Simulation summary

InLaSr2S4 in #123 / r2SCAN+rVV10 / ΔHf: -2.0 eV/atom
Tl3VO4 in I-42m / r²SCAN / ΔHf: -1.6 eV/atom
Sr7Sb4 in #12 / r²SCAN / ΔHf: -1.1 eV/atom
FeK3O4 in #62 / r2SCAN+U / ΔHf: -1.5 eV/atom